Computed values

Q: What does PBEsol give for MgO: MgO with 1 C and 2 H added, and 1 Mg removed, in charge state +2, structure 50ba8c?
A: The E − E_initial is -1.12 eV.

Task: estimate the r²SCAN result for Si: the Si(001) surface with 1 C, 2 Si and 2 H added, structure 819178.
Answer: E − E_initial -3.29 eV

Task: estimate the r²SCAN result for AlN: AlN with 1 C, 2 Sc and 1 H added, and 2 Al and 1 N removed, in charge state +1, structure 7bda07.
Answer: E − E_initial -0.53 eV

Task: estimate the PBEsol result for GaN: the GaN(10−10) surface with 1 Ga and 4 H added, structure 07ff36.
Answer: E − E_initial -0.72 eV

Task: estimate the r²SCAN result for SiC: 4H-SiC with 2 N and 1 O added, and 1 C and 1 Si removed, in charge state −1, structure fff7bb.
Answer: E − E_initial -4.16 eV

Task: estimate the PBEsol result for Al2O3: α-Al2O3 with 1 C, 1 N and 1 O added, and 2 Al removed, in charge state −1, structure dc9c19.
Answer: E − E_initial -0.68 eV

Q: What does r²SCAN give for GaAs: GaAs with 1 As, 1 Zn and 1 H added, and 2 Ga removed, in charge state −2, structure 855c45?
A: The E − E_initial is -3.69 eV.

Q: What does r²SCAN give for HfO2: monoclinic HfO2 with 2 C and 1 N added, and 1 O removed, in charge state +1, structure fdbbdf?
A: The E − E_initial is -1.98 eV.